Computed values

otherwise H-covered Si(111), band of the antisymmetric Si-Cl stretch of Cl bonded to Si (one mode per cell) at the reacting site after the step SiHCl3(g) → SiHCl2* + Cl* (at two neighbouring top atoms (bare Si and bare Si)), 1.2 nm² cell
functional: PBEsol
remark: not checked against measurements; the product may have lower forms
infrared intensity I$_{⊥}$ (per cell, field perpendicular to the surface plane): 1.2 km/mol

(101) surface of α-cristobalite SiO$_{2}$ with 4.9 Q³ silanols/nm², band of the bend of OH bonded to Hf (mixed with the bend of OH bonded to Hf and Si; Hf-O stretch of OH bonded to Hf; the lower in wavenumber of 2 such; one mode per cell) at the reacting site after the step Hf-O-H* + SiMe3(NMe2) → Hf-O-SiMe3* + HNMe2 (earlier: HfCl4 binds at O-H and loses Cl as HCl, then H2O replaces the grafted group's Cl with OH, releasing HCl (three times)), A$_{cell}$ = 1.6 nm²
functional: rev-vdW-DF2
remark: not checked against measurements; another conformer than in r2SCAN+rVV10; the product may have lower forms; less sure, as it couples to atoms that were held
infrared intensity I$_{⊥}$ (per cell, field perpendicular to the surface plane): 4.4 km/mol

β-Si$_{3}$N$_{4}$(0001) with surface densities of 6.0 nm⁻² for NH$_{2}$ and 6.0 nm⁻² for NH, band of the symmetric N-H stretch of NH2 bonded to Hf (2 modes per cell) at the reacting site after the step N-Hf(NH2)(NMe2)2* + NH3 → N-Hf(NH2)2(NMe2)* + HNMe2 (earlier: Hf(NMe2)4 binds at N-H and loses NMe2 as HNMe2, then NH3 replaces the grafted group's NMe2 with NH2, releasing HNMe2), A$_{cell}$ = 1.5 nm²
functional: PBEsol
remark: not checked against measurements; another conformer than in r2SCAN+rVV10; the product may have lower forms
infrared intensity I$_{⊥}$ (per cell, field perpendicular to the surface plane): 4.1 km/mol